Calculated properties

## cubic BaSrTi2O6 [Fm-3m, No. 225]
DFT-PBEsol results
maximum zone-centre vibrational frequency of the computational cell: 787.0 1/cm

## tetragonal MgZnO2 [P4/mmm, No. 123]
DFT-PBEsol results
maximum zone-centre vibrational frequency of the computational cell: 498.6 1/cm
formation energy referenced to the Fm-3m phases of MgO and ZnO: -8.209 meV/atom

## tetragonal Cd2SeS [P-4m2, No. 115]
DFT-PBE results
maximum zone-centre vibrational frequency of the computational cell: 253.4 1/cm
formation energy referenced to the F-43m phases of CdSe and CdS: 6.019 meV/atom

## BiSbS3, free-standing 2D crystal
PET-MAD-S 1.6 (machine-learned potential) results
maximum zone-centre vibrational frequency of the computational cell: 327.9 1/cm
E_mix (reference: Sb2S3 and Bi2S3 sheets of the same type): 7.558 meV/atom

## Cd3HgTe4 [P-43m]
Stillinger-Weber (force field) results
maximum zone-centre vibrational frequency of the computational cell: 198.9 1/cm
formation energy referenced to the F-43m phases of HgTe and CdTe: 0.017 meV/atom

## Sb4SnGe7 [P2]
PET-OMAD-S (machine-learned potential) results
maximum zone-centre vibrational frequency of the computational cell: 170.5 1/cm

## orthorhombic Cd4SeS2Te [Pmm2, No. 25]
DFT (LDA) results
maximum zone-centre vibrational frequency of the computational cell: 284.7 1/cm
formation energy referenced to the Pmm2 phases of Cd4Se3Te and Cd4S3Te: 5.369 meV/atom

## InAl3P2Sb2 [Pmm2]
DFT-r2SCAN results
maximum zone-centre vibrational frequency of the computational cell: 379.8 1/cm

## monoclinic AlGaO3 [Pm, No. 6]
DFT-PBEsol results
maximum zone-centre vibrational frequency of the computational cell: 845.4 1/cm
formation energy referenced to the R3m phases of Al2O3 and Ga2O3: 8.416 meV/atom

## monoclinic Rb2N2O3Se3 [Pm, No. 6]
SevenNet-l3i5 (machine-learned potential) results
maximum zone-centre vibrational frequency of the computational cell: 1474 1/cm

## tetragonal CsHF2
DFT-PBEsol results
maximum zone-centre vibrational frequency of the computational cell: 1624 1/cm

## tetragonal CuAgI2 [P-4m2, No. 115]
DFT-PBE results
maximum zone-centre vibrational frequency of the computational cell: 122.3 1/cm

## monoclinic AlIn2GaN4 [Cm, No. 8]
GFN1-xTB (tight binding) results
maximum zone-centre vibrational frequency of the computational cell: 486.7 1/cm

## CdHgSSe [P3m1]
Stillinger-Weber (force field) results
maximum zone-centre vibrational frequency of the computational cell: 344.3 1/cm

## orthorhombic Na2SeO4 [Fddd, No. 70]
DFT-PBE results
maximum zone-centre vibrational frequency of the computational cell: 834.4 1/cm

## triclinic Hf2ZrTiO8 [P1, No. 1]
DFT-PBEsol results
maximum zone-centre vibrational frequency of the computational cell: 769.3 1/cm
formation energy referenced to the P21 phases of HfTiO4 and HfZrO4: 2.627 meV/atom